| formula | symmetry | system | method | remark | result |
|---|---|---|---|---|---|
| Si(100)-(2×1), with one Cl on each dimer atom | - | surface Si atom (bonded to Cl and 2 Si, and to O of the adsorbate; 1.9 Å below the adsorbate-free surface's top heavy atom) beside reacted SO2 (inserted into a surface Si-Si bond), coverage 0.85 per nm² | r²SCAN+rVV10 | other products may be lower | interatomic distance between bonded Si and Cl atoms 2.04 angstrom; shortest Si–Si bond length 2.33 angstrom; largest bond length d(Si–Si) 2.35 angstrom; d(Si–O_ads) 1.67 angstrom |
| the reaction TiCl4* → TiCl3* + Cl* on Al-terminated Al3Ti(110) | - | - | optB88-vdW//rev-vdW-DF2 | this method puts whole depositions too far uphill | reaction energy for separately adsorbed reactants and products 0.40 eV |
| NH3-facilitated water attack on cluster-modeled SiO2 (Si(OH)2F-OSiH3) with Si-O bond rupture in an aqueous medium | - | plus 3 explicit H2O, etchant conc. 1 M, proceeding associatively | B3LYP-D4/C-PCM | this method missed its lab check | Gibbs free energy increase at 25 °C between the two points that define the ωB97M-V barrier 46.8 kJ/mol |
| initially clean amorphous HfO2 with 2.5 O atoms per nm² replaced by S | - | lateral cell area of 1.20 nm² | rev-vdW-DF2//r²SCAN+rVV10 | a rebuilt layer, which a real surface needn't reach; one patch of a glass that a learned potential made | change in vacuum level on surface modification, aligned to the potential in the slab interior 0.30 eV |
| bond scission of adsorbed MoF2 that gives MoF* and F* on molybdenum (110) | - | - | RPBE//rev-vdW-DF2 | this method puts whole depositions too far uphill | reaction energy for separately adsorbed reactants and products 0.15 eV |
| gas-phase dissociative ionization e⁻ + MeNH2 → CH2NH2 + H⁺ + 2 e⁻ | - | parent molecule: methylamine | PBE0-D3(BJ)//ωB97X-D3(BJ) | - | minimum energy thermochemically required for the reaction at 0 K 17.39 eV |
| wurtzite-structure GaN containing 12.5 at.% beryllium and 12.5 at.% tin relative to total cations | - | fully relaxed Ga36Be6Sn6N48 supercell, one special quasi-random structure | DFT (LDA) | not checked against measurements | stiffened longitudinal acoustic velocity along c 7.82 km/s |
| (100) 180° DW in the tetragonal phase of PbTi0.917Zr0.083O3 | - | single random configuration of 180 sites | LDA on r²SCAN+rVV10 geometries | not checked against measurements; the walls aren't all flat; may not be converged with the cell's length | mean domain-wall motion barrier (rigid planar wall, one step) 110 mJ/m² |
| polar orthorhombic (Pca21) HfO2 with Y on 12.5% of the cation sites and F on 6.25% of the anion sites | - | stress-free, one quasi-random Hf28Y4O60F4 cell, uniform polarization reversal with oxygen crossing the cation planes, through Pbcm | DFT (PBEsol) | not checked against measurements | ferroelectric switching barrier 154.4 meV per formula unit; energy of the polarization-reversed state with respect to the starting state, for a fixed dopant arrangement 9.6 meV per formula unit; c-axis spontaneous polarization, half the polarization change on switching 63.5 μC cm⁻² |
| reaction Ta(N(CH3)2)5* → Ta(N(CH3)2)4* + N(CH3)2* on N-terminated ε-TaN(10-11) | - | - | RPBE//rev-vdW-DF2 | no saddle, as the path falls straight to the products | E_a,app along the proposed path (gas-phase reactant as reference) 0.76 eV |
| (0001)-oriented wurtzite-phase ZnO, surface-hydroxylated to 5.6 bridging OH groups/nm² | - | surface Zn atom (bonded to 3 O, and to S of the adsorbate; 1.3 Å below the adsorbate-free surface's top heavy atom; one of 2 alike) beside the adsorbed product of the step OH* + EtSH → SEt* + H2O, at a coverage of 0.92/nm² | r²SCAN+rVV10 | the slab has an unscreened polarization field; the product may have lower forms | d_min(Zn–O) 1.95 angstrom; longest Zn–O bond 2.01 angstrom; d(Zn–S_ads) 2.40 angstrom |
| elementary step Al(N(CH3)2)3* + TaI5* → Al(N(CH3)2)3I* + TaI4* over Al3Ta(110) with Al termination | - | - | RPBE//rev-vdW-DF2 | this method puts whole depositions too far uphill | reaction energy for separately adsorbed reactants and products -0.51 eV |
| OH-terminated amorphous TiO2 (4.1 OH nm⁻²) | - | reaction Ru(tmm)(CO)3 → Ru(tmm)(CO)2* + CO (Ru(tmm)(CO)3 = tricarbonyl(trimethylenemethane)ruthenium) at a full inhibitor layer of bis(dimethylamino)dimethylsilane (bound by SiMe2(NMe2)2 + H* → SiC4H12N* + C2H7N; 2.0 per nm²), less one molecule per cell,, 1.46 nm² supercell, gas pressure 10 Pa | transition-state theory on HSE06-D3(BJ)//r²SCAN+rVV10 | not checked against measurements; one patch of a glass that a learned potential made; with estimated vibrations | log10 of the first-order rate constant for reaction of the adsorbed species, in s⁻¹, at 250 °C -3.9 |
| Ir-Al compound IrAl | Pm-3m | V_Ir–Cl complex, 8 Al and 1 Ir around the Cl atom, energy to form the vacancy counted, Cl2 gas as the Cl source, removed Ir placed in a pure Ir reservoir | PBEsol on rescaled r²SCAN geometries | not checked against measurements; the real crystal is probably full of vacancies, unlike this ideal one | energy of solution ΔE_sol (ZPE not included) 3.88 eV; E_sol incl. r2SCAN ZPE 3.90 eV |
| gas-phase dissociative electron attachment e⁻ + SiMe3(OEt) → SiMe3 + OEt⁻ | - | - | r²SCAN-D4//ωB97X-D3(BJ) | not checked against measurements | minimum energy thermochemically required for the reaction at 0 K 3.19 eV |
| L10 NiZn | - | - | RPBE + Boltzmann transport | the same calculation in r2SCAN missed its lab check | phonon-limited electrical resistivity along a at 295 K 5.72 uOhm cm; phonon-limited electrical resistivity along c at 295 K 2.76 uOhm cm; average electrical resistivity over crystal directions at 295 K, phonon scattering only 4.21 uOhm cm |